Computed values

compound; symmetry; functional; maximum PM-phase persistent d-shell moment [μB]; largest instantaneous d-shell moment m_inst [μB]
CrS4Sb3Se4; C2/m; PBEsol+DMFT; 2.635; 3.007